DFT results

gallium zinc oxide (amorphous, 1 Ga per 5 Zn), Zn atom (bonded to 4 O; 3.30 Å from the defect) at an O vacancy holding one H (charge -1; as H on metal; the missing O was bonded to 2 Ga and 1 Zn; nearest metals Ga at 1.7 Å, Zn at 1.8 Å, Ga at 2.5 Å, Zn at 3.1 Å and Zn at 3.3 Å); r2SCAN (remark: not checked against measurements; a learned potential made the glass; metals trap two of the electrons, and in HSE06 such forms are almost never as stable as charge +1; without the cell's charged background, about 0.2 eV higher per unit of positive charge; with the core hole its sign may differ); initial-state Zn 1s binding-energy shift (relative to its element's mean in the defect-free film) -0.33 eV; initial-state Zn 1s binding-energy shift (relative to the same atom without the defect) 0.06 eV
amorphous 1:1:4 indium-gallium-zinc oxide, Zn atom (bonded to 4 O; 3.56 Å from the defect) at an O vacancy holding one H (charge -1; as H on metal; the missing O was bonded to 1 Ga and 2 Zn; nearest metals Zn at 1.6 Å, Zn at 1.7 Å, Zn at 2.1 Å, Zn at 2.2 Å and Zn at 3.3 Å); r2SCAN (remark: not checked against measurements; a learned potential made the glass; it may ionize in a larger cell; metals trap two of the electrons, and in HSE06 such forms are almost never as stable as charge +1; includes a lasting rearrangement of the glass; without the cell's charged background, about 0.2 eV higher per unit of positive charge; with the core hole its sign may differ); initial-state Zn 1s binding-energy shift (relative to its element's mean in the defect-free film) 0.16 eV; initial-state Zn 1s binding-energy shift (relative to the same atom without the defect) -0.12 eV
amorphous 4:2:3 indium-gallium-zinc oxide, Zn atom (neighbours O at 1.90, 1.98 and 2.03 Å; H at 1.82 Å; nearest metal Zn at 3.02 Å; 1.82 Å from the defect) at an O vacancy holding one H (charge +1; as H on metal; the missing O was bonded to 2 In and 2 Zn; nearest metals Zn at 1.8 Å, Zn at 1.9 Å, In at 2.0 Å, In at 2.6 Å and In at 3.7 Å); r2SCAN (remark: not checked against measurements; a learned potential made the glass; without the cell's charged background, about 0.2 eV higher per unit of positive charge; with the core hole its sign may differ); initial-state Zn 1s binding-energy shift (relative to its element's mean in the defect-free film) 0.59 eV; initial-state Zn 1s binding-energy shift (relative to the same atom without the defect) 0.65 eV
amorphous Ga-Zn oxide (Ga:Zn = 1:2), Zn atom (bonded to 5 O; 3.25 Å from the defect) at interstitial H (charge -1; as H on metal; nearest metals Zn at 1.6 Å, Zn at 1.7 Å, Zn at 2.9 Å, Ga at 3.0 Å and Zn at 3.2 Å); r2SCAN (remark: not checked against measurements; a learned potential made the glass; usually not the lowest form at this charge; without the cell's charged background, about 0.2 eV higher per unit of positive charge; with the core hole its sign may differ); initial-state Zn 1s binding-energy shift (relative to its element's mean in the defect-free film) -0.04 eV; initial-state Zn 1s binding-energy shift (relative to the same atom without the defect) -0.04 eV
amorphous 2:1:2 indium-gallium-zinc oxide, Zn atom (bonded to 4 O; 2.71 Å from the defect) at an O vacancy (charge +2; the missing O was bonded to 1 Ga and 3 Zn; nearest metals Ga at 2.1 Å, Zn at 2.2 Å, Zn at 2.3 Å, Zn at 2.7 Å and Zn at 3.2 Å); r2SCAN (remark: not checked against measurements; a learned potential made the glass; includes a lasting rearrangement of the glass; without the cell's charged background, about 0.2 eV higher per unit of positive charge; with the core hole its sign may differ); initial-state Zn 1s binding-energy shift (relative to its element's mean in the defect-free film) 0.69 eV; initial-state Zn 1s binding-energy shift (relative to the same atom without the defect) 0.39 eV
amorphous 2:2:1 indium-gallium-zinc oxide, Zn atom (bonded to 4 O; to 5 O without the defect; 2.36 Å from the defect) at interstitial H (charge +1; as a hydroxyl; nearest metals Ga at 2.3 Å, Ga at 2.3 Å, Zn at 2.4 Å, Zn at 2.5 Å and In at 2.6 Å); r2SCAN (remark: not checked against measurements; a learned potential made the glass; includes a lasting rearrangement of the glass; without the cell's charged background, about 0.2 eV higher per unit of positive charge; with the core hole its sign may differ); initial-state Zn 1s binding-energy shift (relative to its element's mean in the defect-free film) 0.24 eV; initial-state Zn 1s binding-energy shift (relative to the same atom without the defect) 0.11 eV
amorphous 2:1:1 indium-gallium-zinc oxide, Zn atom (neighbours O at 1.92 and 1.93 Å; H at 1.64 and 1.65 Å; nearest metal In at 2.85 Å; 1.54 Å from the defect) at an O vacancy holding two H (charge 0; as two H on metals; the missing O was bonded to 1 In, 1 Ga and 1 Zn; nearest metals Zn at 1.5 Å, Ga at 2.0 Å, In at 2.2 Å, Ga at 2.8 Å and Zn at 3.7 Å); r2SCAN (remark: not checked against measurements; a learned potential made the glass; with the core hole its sign may differ); initial-state Zn 1s binding-energy shift (relative to its element's mean in the defect-free film) 0.97 eV; initial-state Zn 1s binding-energy shift (relative to the same atom without the defect) 0.92 eV
amorphous 5:1:6 indium-gallium-zinc oxide, Zn atom (bonded to 5 O; 2.52 Å from the defect) at interstitial H (charge -1; as a hydroxyl; nearest metals Zn at 2.4 Å, Zn at 2.5 Å, In at 2.6 Å, In at 2.6 Å and In at 3.1 Å); r2SCAN (remark: not checked against measurements; a learned potential made the glass; it may ionize in a larger cell; metals trap two of the electrons, and in HSE06 such forms are almost never as stable as charge +1; includes a lasting rearrangement of the glass; without the cell's charged background, about 0.2 eV higher per unit of positive charge; with the core hole its sign may differ); initial-state Zn 1s binding-energy shift (relative to its element's mean in the defect-free film) -0.22 eV; initial-state Zn 1s binding-energy shift (relative to the same atom without the defect) 0.05 eV
a-InGaZnO$_{4}$ cooled at a rate of 270 × 10¹² K/s, Zn atom (neighbours O at 1.85, 1.93, 2.06 and 2.16 Å; nearest metal In at 2.98 Å; 2.73 Å from the defect) at interstitial H (charge +1; as a hydroxyl; nearest metals Zn at 2.6 Å, Zn at 2.6 Å, Zn at 2.7 Å, In at 2.9 Å and Ga at 3.1 Å); r2SCAN (remark: not checked against measurements; a learned potential made the glass; without the cell's charged background, about 0.2 eV higher per unit of positive charge; with the core hole its sign may differ); initial-state Zn 1s binding-energy shift (relative to its element's mean in the defect-free film) 0.34 eV; initial-state Zn 1s binding-energy shift (relative to the same atom without the defect) -0.36 eV
indium zinc oxide (amorphous, 1 In per 1 Zn), Zn atom (bonded to 4 O and 1 H; to 5 O without the defect; 1.82 Å from the defect) at an O vacancy holding one H (charge +1; as H on metal; the missing O was bonded to 1 In and 3 Zn; nearest metals Zn at 1.9 Å, Zn at 2.0 Å, Zn at 2.2 Å, In at 2.4 Å and Zn at 3.0 Å); r2SCAN (remark: not checked against measurements; a learned potential made the glass; without the cell's charged background, about 0.2 eV higher per unit of positive charge; with the core hole its sign may differ); initial-state Zn 1s binding-energy shift (relative to its element's mean in the defect-free film) 0.23 eV; initial-state Zn 1s binding-energy shift (relative to the same atom without the defect) 0.88 eV
amorphous 1:1:2 indium-gallium-zinc oxide, Zn atom (bonded to 4 O; 2.47 Å from the defect) at an O vacancy holding two H (charge +2; as one H on metal and a hydroxyl; the missing O was bonded to 2 In and 2 Zn; nearest metals Zn at 1.8 Å, In at 2.1 Å, In at 2.4 Å, Zn at 3.0 Å and Ga at 3.4 Å); r2SCAN (remark: not checked against measurements; a learned potential made the glass; without the cell's charged background, about 0.2 eV higher per unit of positive charge; with the core hole its sign may differ); initial-state Zn 1s binding-energy shift (relative to its element's mean in the defect-free film) -0.41 eV; initial-state Zn 1s binding-energy shift (relative to the same atom without the defect) 0.13 eV
amorphous 1:2:1 indium-gallium-zinc oxide, Zn atom (bonded to 4 O; 2.92 Å from the defect) at interstitial H (charge +1; as a hydroxyl; nearest metals Ga at 2.4 Å, Ga at 2.4 Å, Zn at 2.4 Å, Ga at 2.7 Å and Zn at 2.9 Å); r2SCAN (remark: not checked against measurements; a learned potential made the glass; without the cell's charged background, about 0.2 eV higher per unit of positive charge; with the core hole its sign may differ); initial-state Zn 1s binding-energy shift (relative to its element's mean in the defect-free film) -0.08 eV; initial-state Zn 1s binding-energy shift (relative to the same atom without the defect) 0.12 eV
amorphous 1:3:6 indium-gallium-zinc oxide, Zn atom (neighbours O at 1.84, 1.91 and 1.95 Å; nearest metal Zn at 2.90 Å; 2.45 Å from the defect) at an O vacancy (charge +2; the missing O was bonded to 1 In, 1 Ga and 1 Zn; nearest metals Ga at 2.3 Å, Zn at 2.4 Å, In at 2.5 Å, Ga at 2.7 Å and Zn at 3.2 Å); r2SCAN (remark: not checked against measurements; a learned potential made the glass; without the cell's charged background, about 0.2 eV higher per unit of positive charge; with the core hole its sign may differ); initial-state Zn 1s binding-energy shift (relative to its element's mean in the defect-free film) 0.81 eV; initial-state Zn 1s binding-energy shift (relative to the same atom without the defect) 0.72 eV
gallium zinc oxide (amorphous, 1 Ga per 1 Zn), Zn atom (bonded to 4 O; 2.57 Å from the defect) at interstitial H (charge +1; as a hydroxyl; nearest metals Ga at 2.4 Å, Ga at 2.6 Å, Zn at 2.6 Å, Zn at 2.6 Å and Zn at 2.6 Å); r2SCAN (remark: not checked against measurements; a learned potential made the glass; includes a lasting rearrangement of the glass; without the cell's charged background, about 0.2 eV higher per unit of positive charge; with the core hole its sign may differ); initial-state Zn 1s binding-energy shift (relative to its element's mean in the defect-free film) -0.10 eV; initial-state Zn 1s binding-energy shift (relative to the same atom without the defect) -0.40 eV
amorphous In-Zn oxide (In:Zn = 1:5), Zn atom (bonded to 4 O; 3.56 Å from the defect) at an O vacancy (charge 0; the missing O was bonded to 4 Zn; nearest metals Zn at 1.4 Å, Zn at 1.7 Å, Zn at 2.1 Å, Zn at 2.5 Å and Zn at 3.6 Å); r2SCAN (remark: not checked against measurements; a learned potential made the glass; with the core hole its sign may differ); initial-state Zn 1s binding-energy shift (relative to its element's mean in the defect-free film) 0.28 eV; initial-state Zn 1s binding-energy shift (relative to the same atom without the defect) 0.40 eV
amorphous 4:1:1 indium-gallium-zinc oxide, Zn atom (bonded to 4 O; 2.36 Å from the defect) at an O vacancy (charge 0; the missing O was bonded to 1 In, 1 Ga and 2 Zn; nearest metals Ga at 1.6 Å, In at 1.7 Å, Zn at 2.4 Å, Zn at 2.5 Å and Zn at 3.5 Å); r2SCAN (remark: not checked against measurements; a learned potential made the glass; with the core hole its sign may differ); initial-state Zn 1s binding-energy shift (relative to its element's mean in the defect-free film) 0.49 eV; initial-state Zn 1s binding-energy shift (relative to the same atom without the defect) 0.07 eV